Computed values

r2SCAN+U gives the (010) surface of Gd4Mo4O11 in Pbam (ending in Gd over Gd and 4 O) a specific surface energy of 1.43 J/m². r2SCAN+rVV10 predicts that the CuSb6O8(SO4)2(01-1) surface in P-1 (O termination above OS) has a specific surface energy of 0.50 J/m². r²SCAN predicts that the BaZn(CN2)2(001) surface in Pbca (N termination above C) has a specific surface energy of 0.81 J/m². r2SCAN+rVV10 gives the (102) surface of Bi2OSe2 in P4/nmm (ending in Bi over Bi and O) a specific surface energy of 0.63 J/m².